Calculated properties

Compound & Case & Theory & Remark & Solute-induced increase in specific grain boundary resistance [fΩ m²] & Area-normalized resistance [fΩ m²] & 1 − T̄ (T̄ = mean electron transmission probability) [%] & Landauer–Büttiker conductance per unit area [×10¹⁵ S/m²] \\
\hline
Sn-doped Σ7 (321)[$\bar{1}$11] symmetric tilt grain boundary of fcc Ir & substitutional at Ir site, 1.21 solute atoms/nm² & r2SCAN + Landauer transport & this method missed its lab check on pure metals' clean boundaries; may not be converged & 0.003 & 0.758 & 60.3 & 0.7951 \\